Calculated properties

r2SCAN+rVV10 predicts that a polar o-phase (Pca21) HfO₂ (111) film with 6 layers of metal ions and vacuum on both sides (polar axis c, with 1 × (OH⁻ added on the positive face and H⁺ added on the negative face), doped with 2 N for O and 1 O vacancy per 45 Å² cell, dopants in the outermost cation layer at the polarization's positive face) (remark: not checked against measurements; includes a lasting rearrangement of the host) has a mean change on doping in the bond vectors of cation layer 1, counted from the polarization's positive face of 0.38 Å, a mean change on doping in the bond vectors of cation layer 2, counted from the polarization's positive face of 0.05 Å, a mean change on doping in the bond vectors of cation layer 3, counted from the polarization's positive face of 0.01 Å, a mean change on doping in the bond vectors of cation layer 4, counted from the polarization's positive face of 0.00 Å, a mean change on doping in the bond vectors of cation layer 5, counted from the polarization's positive face of 0.00 Å and a mean change on doping in the bond vectors of cation layer 6, counted from the polarization's positive face of 0.00 Å.
r2SCAN + one-dimensional multiphonon theory with HSE06 coupling predicts that a pair made of Ge substituting for Ga and Li substituting for Ga (GeGa–LiGa) in alpha-gallium mononitride (spin magnetic moments of 2 and 1 μB in charge states +1 and 0, respectively) (remark: the carrier changes its orbital on the way; one charge would lose its carrier to a band; from an extrapolated curve; such values missed their lab check badly, and real capture can be far faster) has a hole capture cross section by direct multiphonon emission at room temperature for the defect in charge state 0 of 1.7e-17 cm².
r2SCAN on r2SCAN+rVV10 geometries gives an O atom (bonded to C, and to Ga of the surface) of intact adsorbed HCOOH on clean GaAs(110) (coverage 0.74 × 10¹⁴ cm⁻²) (remark: less sure, as electrons probably drifted into a level that the hole pulls down) a net Bader charge of the core-ionized oxygen atom, core-hole charge included of -0.75 e and an increase in the adsorbate's Bader electron population with the core hole (an overestimate of the charge transfer) of 0.40.
r2SCAN gives Mg diffusing by the vacancy mechanism in Nb₄N₃ in I4/mmm, No. 139 (Nb-site substitutional–vacancy pair, vacancy also on the Nb site) (remark: this method missed its lab check) a diffusion activation energy at constant vacancy concentration of 3.50 eV.
DLPNO-CCSD(T)/CBS//B3LYP-D4 plus ωB97M-V/SMD solvation gives the aqueous reaction HF + GeF3(NH2) → NH3 + GeF4 (undissociated molecules at 1 mol/L in pure water, no explicit solvent) (remark: checked against only a few measurements; the continuum hydrates HF too weakly) a reaction free energy at 25 °C of 5.2 kJ/mol.
PBEsol predicts that the band of the bend of OH bonded to Si (mixed with the symmetric Si-O stretch of OH bonded to Si; the lower in wavenumber of 2 such; one mode per cell) at the reacting site after the step O-H* + HfCl4 → O-HfCl3* + HCl on α-quartz SiO₂(0001) with 9.7 geminal silanols per nm² (computational cell 1.4 nm² in area) (remark: not checked against measurements; the product may have lower forms; less sure, as it couples to atoms that were held) has a surface-normal component of the infrared intensity per cell of 60 km/mol.
PBE0-D3(BJ)/SMD//B3LYP-D4 predicts that Ge-Ge bond breaking by HF in aqueous germanium etching (cluster model Ge(GeH₃)(OH)F-GeH₃) (3 extra explicit H2O, [etchant] = 1 M, associative pathway) (remark: this method missed its lab check) has a ΔG of the reactant complex vs. separated reactants (25 °C) of 17.0 kJ/mol, a Gibbs free energy of the first intermediate (adduct) relative to the separated reactants at 25 °C of 36.0 kJ/mol, a G(TS2) − G(separated reactants) for the Ge–Ge bond-breaking step at 25 °C of 140.8 kJ/mol, a relative free energy of the bond-cleaved second intermediate bearing a new group on its center (25 °C, sum of isolated reactants set to zero) of 128.5 kJ/mol and a free energy of the product complex with respect to the isolated reactants at 25 °C of 15.6 kJ/mol.
binary-encounter-Bethe (BEB) theory on G0W0 levels//ωB97X-D3(BJ) predicts that gaseous Te(tBu)F (name: (tert-butyl)fluorotellurium) (remark: not checked against measurements) has an electron-impact total ionization cross section (TICS) at 70 eV of 17.7 Å², an electron-impact total ionization cross section (TICS) at 100 eV of 17.1 Å², an electron-impact total ionization cross section (TICS) at 200 eV of 13.5 Å², an electron-impact total ionization cross section (TICS) at 500 eV of 7.87 Å² and an electron-impact total ionization cross section (TICS) at 1000 eV of 4.76 Å².
ωB97M-V//ωB97X-D3(BJ) gives the ligand-exchange pathway from RhF₆ + In(CH₃)₃ to Rh(CH₃)F₅ + In(CH₃)₂F in the gas phase (remark: not checked against measurements; a species has a lower, rearranged form; a species is a high-lying quartet, not what would really form) a ΔH_rxn at 298 K of -209.0 kJ/mol, a Gibbs free energy change for the reaction at 100 °C and 1 bar of -219.8 kJ/mol, a Gibbs free energy change for the reaction at 200 °C and 1 bar of -222.9 kJ/mol, a Gibbs free energy change for the reaction at 300 °C and 1 bar of -226.1 kJ/mol and a Gibbs free energy change for the reaction at 400 °C and 1 bar of -229.3 kJ/mol.
HSE06 predicts that a vacancy of P next to interstitial H in zinc-blende GaP in F-43m (charge +1, spin 1/2, about Cs symmetry, nucleus: P with 4 Ga at 2.34 to 2.36 Å, 2.34 Å from the atom with the most spin) (remark: this charge is never the stable one) has a spin density integrated over the atom's Voronoi cell of 0.067 electrons, a spin-up minus spin-down s occupation in the atom's PAW sphere of 0.005 electrons, a p contribution to the site's PAW-sphere spin magnetisation of 0.028 electrons and an atomic d spin population ρ_d (PAW sphere) of 0.003 electrons.
HSE06 gives a pair made of Al substituting for Ga and Ca substituting for Ga (AlGa–CaGa) in monoclinic gallium sesquioxide (charge +1, spin 1, on the Ga site with 6 O at a mean 2.00 Å and the Ga site with 6 O at a mean 2.00 Å, about C1 symmetry) a total net spin on aluminum atoms of -0.01 electrons, a total net spin on calcium atoms of 0.00 electrons, a total net spin on gallium atoms of -0.03 electrons and a total net spin on oxygen atoms of 2.04 electrons.
optB88-vdW//rev-vdW-DF2 gives HI* → H* + I* on NiSi(111) (Ni/Si-terminated) with 6.0 I/nm² preadsorbed (slab area 1.16 × 10⁻¹⁴ cm² per cell) (remark: the same calculation in rev-vdW-DF2 missed its lab check on clean surfaces' barriers) a transition-state energy relative to the gas-phase reactant of 0.47 eV.
RPBE on r2SCAN geometries predicts that Rh impurity in tungsten monocarbide (WC) in P6̄m2, No. 187 (element-rich limits at μ_i = μ_i(pure element) or where a vacancy formation energy reaches zero, other compounds neglected) (remark: not checked against measurements) has an activation energy for interstitial diffusion at equilibrium under W-rich conditions, referenced to the most stable site of 9.29 eV and an activation energy for interstitial diffusion at equilibrium under C-rich conditions, referenced to the most stable site of 9.70 eV.
r2SCAN on HSE06 geometries gives a pair made of Ge substituting for Zr and an O vacancy (GeZr–VO) in monoclinic zirconium(IV) oxide (charge -1, spin 1/2, on the O site with 3 Zr at a mean 2.09 Å, about C1 symmetry, nucleus: O with 1 Ge at 1.88 Å and 2 Zr at 2.05 to 2.16 Å, 1.88 Å from the atom with the most spin) a nuclear quadrupole coupling constant of ¹⁷O of -3.25 MHz and a spin density integrated over the atom's Voronoi cell of 0.036 electrons.
rev-vdW-DF2 gives an adsorbed Si atom on the Cu(100) surface (Si areal density 1.7 nm⁻², minimum-energy site) a maximum host-atom displacement of 0.11 Å and a lattice distortion energy of the host of 0.08 eV.
r2SCAN gives an O atom (bonded to 1 Ga and 3 Zn; 3.81 Å from the defect) at interstitial H (charge -1; as H on metal; nearest metals Zn at 1.6 Å, Zn at 1.8 Å, Zn at 3.0 Å, Zn at 3.0 Å and Zn at 3.2 Å) in non-crystalline Ga-Zn oxide of metal composition Ga:Zn = 1:5 (remark: such values missed their lab check; a learned potential made the glass; usually not the lowest form at this charge) a ¹⁷O quadrupole coupling C_Q (eQV_zz/h) of -2.48 MHz and an EFG asymmetry parameter η of 0.65.
r2SCAN predicts that grain-boundary Cu in bcc Ta, S3 (111)[11̄0] symmetric tilt boundary (site of lowest segregation energy, one solute atom per 0.76 nm²) has a solute-to-nearest-Ta distance for the Cu solute of 2.52 Å, a Bader partial charge of the Cu impurity atom of -1.05 e and a Voronoi cell volume of the Cu solute of 15.4 Å³.
PW6B95-D3(BJ)//ωB97X-D3(BJ) gives gaseous RhClF2 (remark: the singlet is spin-contaminated, so the true gap may be twice this) a singlet–triplet splitting E(S) − E(T) of 31.7 kJ/mol.
r2SCAN with HSE06 band edges predicts that Co substituting for Mg (CoMg) in ordered Mg₀.₅Zn₀.₅O in Pmc2₁, No. 26 (chemically ordered alloy) (remark: such peaks were too low in GaN; this method missed its lab check on levels) has a vertical emission energy for radiative hole capture by the 0 state of 1.22 eV.
r2SCAN on HSE06 geometries predicts that a pair made of N substituting for O and N substituting for O (NO–NO) in rutile tin(IV) oxide (charge +2, spin 1, about C1 symmetry, nucleus: N with 1 N at 1.28 Å and 2 Sn at 2.12 to 2.34 Å, part of the defect and with the most spin) (remark: the sign means little, as η is near 1) has a ¹⁴N nuclear quadrupole coupling constant of 0.87 MHz.
r2SCAN gives a pair made of Na substituting for Ca and Na substituting for Ca (NaCa–NaCa) in calcium difluoride (CaF₂) in Fm3̄m, No. 225 (ground-state structure at each charge state q) (remark: the spin is unsure; not checked against measurements) a (−1/0) thermodynamic transition level above the valence band edge of 0.35 eV, a pressure derivative of the (0/-1) level position above the valence-band maximum of -1 meV/GPa and a pressure coefficient of E_C − ε(0/-1) of 68 meV/GPa.
LDA gives a Ruddlesden-Popper Sr₄Ti₃O₁₀ supercell (2 f.u.) in which Ca replaces 1 of the Sr atoms (stress-free, space group P1, the ideal Ruddlesden-Popper cell's axes a ≤ b, single domain at 0 K and fixed strain) (remark: the same calculation in r2SCAN+rVV10 missed its lab check; the cell is polar, so this may be a frozen ferroelectric's response) a mean static dielectric constant ε_0 of 111, a static ε_r (E ∥ a) of 167, a b-axis static k value of 128 and a static dielectric tensor component ε_cc of 37.3.
HSE06 gives Mg on Al's site in theta-Al2O3 in C2/m (charge 0, spin 1/2, on the Al site with 6 O at a mean 1.93 Å, about C1 symmetry, nucleus: Al with 4 O at 1.73 to 1.83 Å, 1.83 Å from the atom with the most spin) (remark: HSE06, which gave the structure, may spread the hole too far; the isotropic part lacks core polarization) a ²⁷Al isotropic hyperfine coupling constant of -22.3 MHz and a ²⁷Al anisotropic hyperfine constant b (A∥ = a + 2b) of 1.27 MHz.
DD-r2SCAN predicts that Ti substituting for Y (TiY) in cubic yttrium sesquioxide in Ia3̄, No. 206 (ground-state structure at each charge state q) (remark: not checked against measurements) has a (0/+1) thermodynamic transition level above the valence band edge of 4.22 eV, a pressure derivative of the (+1/0) level position above the valence-band maximum of 30 meV/GPa and a pressure coefficient of E_C − ε(+1/0) of -1 meV/GPa.
RPBE gives CoAl in Pm-3m (in tension along [110], other stresses relaxed) (remark: not checked against measurements; in r2SCAN an instability sets in before the peak) a critical engineering strain ε_c at peak tensile stress of 25 %.
HSE06+D3(BJ) gives an O dangling bond (backed by two Hf) near the interface of amorphous HfO2 on monolayer WS2 (1.5 Å into the amorphous HfO2 from interface 2) (remark: one site in one model; this method missed its lab check) a thermodynamic charge transition level ε(+1/-1) relative to the valence band maximum of monolayer WS₂ of 0.11 eV.
r2SCAN with semicore states gives a Ga atom (bonded to 4 O at 1.82 to 1.87 Å) in non-crystalline Ga-Zn oxide of metal composition Ga:Zn = 2:1 (defect-free, melt-quenched sample 3) (remark: such values missed their lab check; a learned potential made the glass) a NQCC C_Q for Ga-71 of -12.1 MHz.
PW6B95-D3(BJ)//ωB97X-D3(BJ) predicts that the gas-phase protolysis Al(CH3CH(CH3)O)(CH3)2 + HBr → Al(CH3CH(CH3)O)(CH3)Br + CH4 has a ΔH_rxn at 298 K of -171.6 kJ/mol.
ωB97X-D3(BJ) predicts that the ligand-exchange pathway from Hf(CH₃)₃F + Al(CH₃)₃ to Hf(CH₃)₄ + Al(CH₃)₂F in the gas phase has a distance between the Hf and F atoms of the reacting bond in the first reactant of 1.91 Å, a MBO(Hf–F) for the reacting bond in the first reactant of 0.98, a Hirshfeld partial charge on the Hf atom of the first reactant of 0.84 e, a length of the aluminum–carbon bond that reacts in the second reactant of 1.96 Å, an Al–C Mayer bond order in the second reactant (reacting bond) of 1.05 and a Hirshfeld charge on Al in the second reactant of 0.59 e.
r2SCAN+rVV10 on rev-vdW-DF2 geometries gives an ordered monolayer of the carboxylic acid C12H22O2 (R-COOH → RCOO* + ½ H2, R = undec-10-enyl) on clean RuAl(110) surface (remark: this kind of calculation missed its lab check; r2SCAN+rVV10's magnetism here may be an artefact) an energetically most favorable coverage on a per-molecule basis (out of 3.19, 3.99 and 5.32) of 5.32 molecules/nm².
LDA on r2SCAN+rVV10 geometries predicts that a freestanding ZrO₂ membrane with (1̄11) faces and 6 cation layers, derived from the monoclinic P21/c polymorph (with 2 H2O taken up on each face, doped with 1 Si for Zr per 44 Å² cell, dopants in the outermost cation layer) (remark: not checked against measurements; includes a lasting rearrangement of the host; sensitive to the arrangement of H) has a doping-induced shift of the dopant-side vacuum level relative to the far-side vacuum level of 0.69 eV.
r2SCAN molecular dynamics gives a recoiling Mo atom in MoS2 (2H polytype, bonded to 6 S, 150-atom cell at 0 K, at r2SCAN+rVV10's lattice, kicked along [-1 0.73 0.27 -0.02], 55° from pointing at a bonded neighbour, on a line that passes 0.8 Å from the Mo atom 3.1 Å ahead) a maximum kinetic energy of any atom other than the PKA at a recoil energy of 29.7 eV of 8.6 eV, a maximum kinetic energy of any atom other than the PKA at a recoil energy of 35.7 eV of 10.6 eV, a maximum kinetic energy of any atom other than the PKA at a recoil energy of 39.1 eV of 11.6 eV and a maximum kinetic energy of any atom other than the PKA at a recoil energy of 42.8 eV of 12.6 eV.